PBEsol on rescaled r2SCAN geometries predicts that C trapped at a vacancy of Pd in Pd$_2$Si (P$\bar{6}$2m, No. 189) (most stable Pd vacancy site, C with 2 Si and 2 Pd neighbors) (remark: not checked against measurements) has a vacancy trapping energy of interstitial carbon neglecting zero-point energy (positive when trapping is favorable) of 0.16 eV and an energy released when the vacancy captures an interstitial C atom (positive if exothermic, with r²SCAN zero-point correction) of 0.16 eV.